Computed values

[HSE06] rutile SnO₂, Ta_Sn-Zn_Sn pair, charge 0, spin 1/2, about Cs symmetry, nucleus: Ta with 6 O at 1.86 to 2.09 Å, part of the defect, 4.92 Å from the atom with the most spin (remark: transition-metal guests' couplings missed their lab check; the isotropic part lacks core polarization; in a test radical the isotropic part was over 25% off the all-electron value): axial ¹⁸¹Ta hyperfine coupling b (A∥ = a + 2b) = 0.08 MHz
[PBEsol on HSE06 geometries] HfO2 (Pca21), Ta on Hf's site, charge -2, spin 1/2, about C1 symmetry, nucleus: Ta with 6 O at 2.06 to 2.37 Å, part of the defect and with the most spin (remark: transition-metal guests' couplings missed their lab check; this charge is never the stable one; the electron may be partly the host's own; the orbital term is left out, and may be large; the isotropic part lacks core polarization): axial ¹⁸¹Ta hyperfine coupling b (A∥ = a + 2b) = 46.0 MHz